| Crystal | Functional | Minimum adatom–Rh distance in the ground-state adsorption geometry [Å] | Vertical adatom height in the most favourable adsorption site, referenced to the clean surface's outermost atom [Å] | Bader charge in the ground-state adsorption site [e] | Unsigned Hirshfeld spin moment of the adatom in its ground-state adsorption site [μ_B] | Relative energy of the hcp site with respect to the fcc site [eV] |
|---|---|---|---|---|---|---|
| one adsorbed Ti atom on an Rh(111) substrate | DFT (PBEsol) | 2.29 | 1.68 | 1.15 | 0.00 | -0.235 |